Calculated properties

Within DFT (r2SCAN), MgMoN₂ (space group No. 194) (remark: or more) is found to have a m*e along the heaviest axis of 50 m_e.